Computed values

Calculations on the etch step (*Si)GeHCl2 + HCl(g) → *SiH + GeHCl3(g) (HCl breaking the last Ge-Si back bond) on Si(111), with one H on each top Si atom (1.15 nm² cell) with transition-state theory on r²SCAN+rVV10 (remark: this method missed its lab check on barriers) yield a log₁₀ of the barrier-crossing rate (s⁻¹ per free site) from the gas phase at 25 °C and 1 Torr of -25.5, a log₁₀ of the barrier-crossing rate (s⁻¹ per free site) from the gas phase at 250 °C and 1 Torr of -13.4, a log₁₀ of the barrier-crossing rate (s⁻¹ per free site) from the gas phase at 600 °C and 1 Torr of -6.9, a log₁₀ of the surface reaction rate constant k (s⁻¹) from the adsorbed state at 25 °C of -20.0 and a log₁₀ of the surface reaction rate constant k (s⁻¹) from the adsorbed state at 250 °C of -6.5. With optB88-vdW//rev-vdW-DF2, we obtain for the reaction SiCH3* + H* → CH4* + Si* on Si-terminated tetragonal MoSi2(112) precovered with 14.5 O per nm² (1.24 nm² of surface per periodic cell) (remark: the same calculation in rev-vdW-DF2 missed its lab check on clean surfaces' barriers; the surface itself rearranges; the layer rearranges into a higher form than its reference, and a lower one may exist; the layer has a lower arrangement that the search missed; may include a further rebuilding of the surface; a lower minimum lies just before the saddle) an E_a relative to separately adsorbed reactants of 2.08 eV. With PBEsol on HSE06 geometries, we obtain for O_{i} in low quartz (silica) (charge -1, spin 1/2, about C1 symmetry, nucleus: O with 2 Si at 1.69 to 1.80 Å, part of the defect, 1.98 Å from the atom with the most spin) an isotropic hyperfine interaction with the oxygen-17 nucleus of -11.1 MHz, an anisotropic ¹⁷O hyperfine coupling constant b (A∥ = a + 2b) of -76.5 MHz and a N↑ − N↓ in the atom's Voronoi cell of 0.457 electrons. Calculations on the gas-phase dissociation In(C5Me5)Me2 → In(C5Me5)Me + CH3 with B2GP-PLYP-D3(BJ)//ωB97X-D3(BJ) (remark: not checked against measurements) yield an energy required to break the bond at T = 0 K of 2.36 eV. Calculations on CrB-type calcium monosilicide (space group Cmcm) with GGA-PBEsol (remark: not checked against measurements) yield a Sharvin conductance per unit area through the (001) plane of 0.381 ×10¹⁵ S/m², a Sharvin conductance per unit area through the (100) plane of 0.288 ×10¹⁵ S/m², a Sharvin conductance per unit area through the (010) plane of 0.205 ×10¹⁵ S/m², a Sharvin conductance per unit area through the (110) plane of 0.290 ×10¹⁵ S/m², a Sharvin conductance per unit area through the (101) plane of 0.354 ×10¹⁵ S/m² and a Sharvin conductance per unit area through the (011) plane of 0.365 ×10¹⁵ S/m². With RPBE//r²SCAN+rVV10, we obtain for the reaction OH(surface) + 1/2 Br2(g) → Br(surface) + 1/2 O2(g) + 1/2 H2(g) on amorphous HfO2 with 6.7 × 10¹⁴ OH cm⁻² originally, after conversion of 5.0 × 10¹⁴ cm⁻² of them to Br (simulation cell with a 1.20 nm² cross-section parallel to the surface) (remark: not checked against measurements; a rebuilt layer, which a real surface needn't reach; one patch of a glass that a learned potential made) a mean reaction energy between zero coverage and this coverage of 1.69 eV. Calculations on W on Si's site in CoSi2 (space group Fm-3m) with optB86b-vdW on r²SCAN geometries (remark: not checked against measurements) yield a W impurity formation energy, referenced to bulk W and bulk Si of 0.93 eV. Calculations on an O vacancy in amorphous In-Ga-Zn oxide (In:Ga:Zn = 2:1:3) (162-atom sample no. 1) with HISS + transition-state theory with r²SCAN prefactors (remark: a learned potential made the glass; not checked against measurements; corrected for the glass's own relaxation) yield an activation energy of the defect diffusion coefficient, charge +2, 100–400 °C of 1.83 eV and a log₁₀(D₀ / cm² s⁻¹) for charge state +2, 100–400 °C of -1.3. With r²SCAN + a Boltzmann size-effect model, we obtain for B3 Ru2 (space group P6_3/mmc) ((0001)-oriented single crystal, current direction [11-20], completely diffuse boundary scattering at the surfaces) (remark: not checked against measurements; its bulk resistivity comes from a calculation that missed its lab check) a thin-film resistivity at 295 K and 5 nm thickness of 8.07 μΩ cm, a thin-film resistivity at 295 K and 10 nm thickness of 6.25 μΩ cm and a thin-film resistivity at 295 K and 20 nm thickness of 5.25 μΩ cm. With ωB97M-V//ωB97X-D3(BJ), we obtain for gaseous TaH⁻ (anion of: tantalum monohydride) a spin degeneracy of the electronic ground state of 4. With r²SCAN+rVV10, we obtain for the reaction C2H4(g) → C2H4* (addition to dangling bonds; one C atom bonds to each site) at two neighbouring top atoms (bare Si and bare Si) on 4H-polytype SiC(0001) otherwise covered by H (cell cross-section 0.98 nm² parallel to the surface) a final-state C–Si bond length (shorter of the two bonds formed) of 1.91 Å and a length of the longer of the two newly formed C–Si bonds in the product of 1.91 Å. Calculations on the reaction Si-CH3 + CH3OH → Si-OCH3 + CH4 of one molecule with one Si-CH3 bond in amorphous SiCN:H dielectric whose H atomic fraction is 39% (represented by Si36N22C28H54) (for one representative 1.87 Å Si–C bond, attacked Si coordinated by 1 N and 3 C, leaving C by 3 H and 1 Si, at 111°, 111° and 112° to the breaking bond) with PBE0-D3(BJ) on r²SCAN+rVV10 geometries (remark: the same calculation in r2SCAN+rVV10 missed its lab check on reaction energies; the glass is a bond-switching model) yield a final-state energy relative to the free reactant molecule and pristine glass (by-product in the gas phase, negative if exoergic) of -1.24 eV. Calculations on a struck As lattice atom in GaAs (gallium arsenide) (space group F-43m) (single 10.9 eV recoil event, 4 Ga nearest neighbours, 144-atom supercell at 0 K, initial velocity ~3° from [-1-1-1] and 3° from the vector to one of those neighbours, aimed to miss the Ga atom 2.5 Å ahead by 0.1 Å) with r²SCAN molecular dynamics yield a ΔE_pot at 61.81 fs (relative to the pristine crystal) of 3.86 eV, a ΔE_pot at 89.45 fs (relative to the pristine crystal) of 7.04 eV, a ΔE_pot at 136.28 fs (relative to the pristine crystal) of 7.43 eV, a ΔE_pot at 203.78 fs (relative to the pristine crystal) of 8.80 eV, a ΔE_pot at 301.28 fs (relative to the pristine crystal) of 7.03 eV and a ΔE_pot at 451.28 fs (relative to the pristine crystal) of 7.58 eV. With GGA-PBEsol, we obtain for Pd_{Ru} in hcp ruthenium (space group P6_3/mmc) (remark: this method missed its lab check) a defect relaxation volume of 1.0 Å³, a biaxial strain coefficient of the formation energy, (001) plane, tensile strain positive of -22 meV/% and a strain coefficient of the formation energy for uniaxial stress along [100], tension positive of -8 meV/%. With RPBE + defect scattering theory, we obtain for O_{i} in Al2 La1 (space group Fd-3m) (remark: not checked against measurements) a residual resistivity per atomic percent in the dilute limit of 23.2 μΩ cm per at.%. Calculations on gaseous Mo(OMe)3⁺ (singlet, cation of: trimethoxomolybdenum) with PBE0-D3(BJ)//ωB97X-D3(BJ) (remark: a ground state's spin is unsure) yield an E_el(S = 1) − E_el(S = 0) of -0.02 eV. Calculations on oxygen vacancy in 2:1:2 amorphous In-Ga-Zn oxide (In:Ga:Zn cation ratio) (simulation cell of 161 atoms, sample ID 6) with HSE06 (relaxed in HSE06) + transition-state theory with r²SCAN prefactors (remark: a learned potential made the glass; not checked against measurements; the highest saddle's energy is only estimated; corrected for the glass's own relaxation) yield a base-10 logarithm of the defect diffusivity in cm²/s at 100 °C in the +2 charge state of -23.9, a base-10 logarithm of the defect diffusivity in cm²/s at 200 °C in the +2 charge state of -19.2, a base-10 logarithm of the defect diffusivity in cm²/s at 300 °C in the +2 charge state of -16.1 and a base-10 logarithm of the defect diffusivity in cm²/s at 400 °C in the +2 charge state of -14.0. With ωB97X-D3(BJ), we obtain for gaseous HfH(vinyl)3⁻ (doublet, rearranged, anion of: hydridotrivinylhafnium) a shortest Hf–H distance of 1.935 Å and a shortest Hf–C distance of 2.178 Å. With ωB97X-D3(BJ), we obtain for the gas-phase reaction HfCp2Cl2 + SiH3NHSiH3 → Hf(N(SiH3)2)Cp2Cl + HCl (second reactant: a molecular model of an imide bridge; surface modeled: silicon nitride) a newly formed Hf–N bond distance in product 1 of 2.09 Å, a MBO of the newly formed Hf–N bond in product 1 of 0.88, a Hirshfeld charge q(Hf) in the first product of 0.57 e, a H-Cl bond length in the second product (bond formed by the reaction) of 1.28 Å and a Mayer bond order (MBO) of the newly formed H–Cl bond in the second product of 0.99. With B2GP-PLYP-D3(BJ)//ωB97X-D3(BJ), we obtain for gaseous W(PF3)2⁻ (doublet, anion of: bis(trifluorophosphine)tungsten) a relative electronic energy of the quartet state (doublet = 0) of 0.34 eV. Calculations on an O atom (neighbours Zn at 1.88 Å (which has 3 O), Zn at 1.89 Å (4 O), Zn at 2.08 Å (4 O), In at 2.17 Å (5 O)) in a-InGaZnO4 (low density, 5.24 g/cc) (pristine, quenched model 1) with LAK ΔSCF on r²SCAN geometries (remark: not checked against measurements; a learned potential made the glass) yield an O 1s chemical shift in binding energy, referenced to the average of all O sites in the defect-free film of 0.36 eV. With transition-state theory on ωB97M-V//PBE0-D3(BJ), we obtain for the gas-phase reaction Co(acac)3 + HF → CoF(acac)2 + Hacac (acac: acetylacetonato) (remark: not checked against measurements; the products need a change of spin; the barrier from the reactants' complex may be much higher) a log10(k′/s⁻¹), with k′ the pseudo-first-order rate constant at 100 Pa co-reactant and 200 °C of -7.8, a log10(k′/s⁻¹), with k′ the pseudo-first-order rate constant at 100 Pa co-reactant and 300 °C of -5.8 and a log10(k′/s⁻¹), with k′ the pseudo-first-order rate constant at 100 Pa co-reactant and 400 °C of -4.3. Calculations on the gas-phase reaction HfI4 + Si(NH2)4 → Hf(NH2)I3 + SiI(NH2)3 (second reactant: a molecular model of an amino group; surface modeled: silicon nitride) with transition-state theory with Eckart tunneling on r²SCAN-D4//ωB97X-D3(BJ) (remark: not checked against measurements; the pair has a much lower bound form, so the molecule may stay on the site instead; another of the model's groups binds in the highest saddle, which may lie too low; overstated, as the saddle lies below the reactants; the pair may be trapped as a complex) yield a log₁₀ of the rate coefficient in cm³ molecule⁻¹ s⁻¹ at 100 °C in the high-pressure limit of -11.2, a log₁₀ of the rate coefficient in cm³ molecule⁻¹ s⁻¹ at 200 °C in the high-pressure limit of -11.3, a log₁₀ of the rate coefficient in cm³ molecule⁻¹ s⁻¹ at 300 °C in the high-pressure limit of -12.1 and a log₁₀ of the rate coefficient in cm³ molecule⁻¹ s⁻¹ at 400 °C in the high-pressure limit of -12.7. With optB88-vdW//rev-vdW-DF2, we obtain for MoO2Cl2 on the (321) surface of molybdenum precovered with 10.8 oxygen atoms per nm² (1.11 nm² of surface per periodic cell) (remark: the same calculation in rev-vdW-DF2 missed its lab check on clean surfaces; the layer rearranges into a higher form than its reference, and a lower one may exist; an adsorbed state may be short-lived; it may split as it lands) a weakening of adsorption relative to the clean surface (positive if weaker) of 3.48 eV.